C3 Ga1 N3 O3 (Cm); r2SCAN+rVV10; calculated least direct gap 4.21 eV
H1 N1 O1 Si1 (Cc); DFT-HSE06; calculated least direct gap 6.51 eV; density 2.19 g/cm³; energy above competing phases 4 meV/atom
Cu3 Nb1 S1 Te3 (R3m); DFT-HSE06; calculated least direct gap 2.15 eV
Cs2 O4 Sn1 Zn1 (I-4); DFT-HSE06; calculated least direct gap 3.77 eV
Cr1 O6 Sb1 Tc1 (P-421m); r2SCAN+U; calculated least direct gap 1.42 eV
α-CsReO4 (I41/amd); DFT-HSE06; calculated least direct gap 5.70 eV
BaAg2SnSe4 (I222); DFT-HSE06; calculated least direct gap 1.24 eV
F6 Hg2 Mn1 (I4/m); r2SCAN+U; calculated least direct gap 1.73 eV